A C dopant on a Sb site (C(Sb)) in tetragonal AlGaSb2 (P-4m2) (alloy with ordered site occupancies) was studied in HSE06, where its shortest C–Al separation, defect charge -1 equals 2.03 Å and its C off-site displacement, q = -1 equals 0.04 Å.